hybrid DFT (HSE06) gives NbCu5 in Cmmm, orthorhombic (remark: without LO-TO splitting) a top optical phonon of 243 cm-1.
hybrid DFT (HSE06) predicts that Zn2Cd2Se2TeS in P1, triclinic has an energy of formation of -0.76 eV/atom.
r²SCAN+rVV10 predicts that RbScGeCl6 in P312, trigonal (-0.75% isotropic strain within the (10-10) plane) has a calculated smallest direct gap of 3.414 eV.
PBEsol+SOC gives TaCo3 in Fmmm, orthorhombic a net moment of 0.57 μB/atom.
PET-OMat-S (machine-learned potential) predicts that Hf2PdN in R-3m, rhombohedral has an elastic constant C44 of 54.45 GPa, a Poisson's ratio (Hill average) of 0.327, a longitudinal speed of sound in a polycrystal of 4.490 km/s, a transverse speed of sound in a polycrystal of 2.277 km/s and an elastic Debye temperature of 305.5 K.
hybrid DFT (HSE06) gives MgCdZnO3 in P-3m1, trigonal (uniaxial strain ε = -2% along [0001]) a calculated band gap of 2.75 eV.
PET-OMat-S (machine-learned potential) predicts that Rb4Li2BiSb in Amm2 (+1.5% uniaxial strain along [001]) has an energy relative to the unstrained cell of 0.333 meV/atom and a uniaxial stress, positive in tension of 0.175 GPa.
PET-OMat-S (machine-learned potential) gives Ti6GaAs2 in P-62m, hexagonal an elastic constant C44 of 75.52 GPa, a Poisson's ratio (Hill average) of 0.285, a longitudinal speed of sound in a polycrystal of 6.189 km/s, a transverse speed of sound in a polycrystal of 3.396 km/s and an elastic Debye temperature of 444.0 K.
PET-OMat-S (machine-learned potential) predicts that W3MoC2Si2 in P3m1, trigonal has a volume of 12.9 Å³/atom.
DFT (PBEsol) gives Cs2SrCdCl6 in Fm-3m, cubic (+0.8% isotropic strain within the (110) plane) a volume of 31.7 Å³/atom.
DD-PBE0 gives SrBeSbH in P3m1, trigonal (uniaxial strain ∥ [0001]: +3%, transverse dimensions constant) a calculated smallest direct gap of 2.745 eV.
DFT (PBEsol) gives CaSbO2Cl in P2_1/m, monoclinic (-1% isotropic strain within the (001) plane) a calculated smallest direct gap of 3.805 eV.